Computed values

Task: estimate the rev-vdW-DF2 result for interstitial C beneath the TiN(100) surface (energetically most favourable site up to 2.15 Å into the slab, at 1.4 C atoms per square nanometre) (remark: a host atom moved far off its site).
Answer: vibrational frequency of C in the fixed host (lowest of three modes) 315 cm⁻¹, vibrational frequency of C in the fixed host (middle of three modes) 467 cm⁻¹ and vibrational frequency of C in the fixed host (highest of three modes) 961 cm⁻¹

Q: What does rev-vdW-DF2 give for the transition state for diffusion of C into the Al/Ru-terminated RuAl(110) surface (1.3 C atoms/nm², between its most stable site on the surface and that up to 2.15 Å deep)?
A: The vibrational frequency of C in the fixed host (lower of two modes across the path) is 532 cm⁻¹ and the vibrational frequency of C in the fixed host (higher of two modes across the path) is 759 cm⁻¹.

Q: What does DFT-r2SCAN give for an additional C atom in a-W64B20N16 (in one cell, at the most stable site, with nearby atoms B 1.63, W 2.22, W 2.23, W 2.28, W 2.32, W 2.33, W 2.33 Å away) (remark: a most stable site has a host atom moved to another place, and a lower one may have been missed; a learned potential made the glass)?
A: The vibrational frequency of C in the fixed host (lowest of three modes) is 477 cm⁻¹, the vibrational frequency of C in the fixed host (middle of three modes) is 571 cm⁻¹ and the vibrational frequency of C in the fixed host (highest of three modes) is 687 cm⁻¹.